First-principles data

- the 180° domain wall on (10-10) in wurtzite Al0.833Yb0.167N, the zigzag inversion boundary IDB*, one random arrangement of 216 sites: HSE06 on r2SCAN+rVV10 geometries (remark: not checked against measurements) wall energy 190 mJ/m², mean domain-wall motion barrier (rigid planar wall, one step) 488 mJ/m²
- chlorine at the Σ3 (112)[1-10] symmetric tilt grain boundary in fcc iridium, one solute atom per 0.72 nm²: r2SCAN (remark: only its sign was checked against measurements) free-surface minus interface segregation energy per solute atom (Rice-Wang, negative = embrittling), with the solute at its as-cleaved surface site -3.67 eV, change in the Griffith work of interfacial separation due to the solute (solute left at the site where cleavage finds it) -0.81 J m-2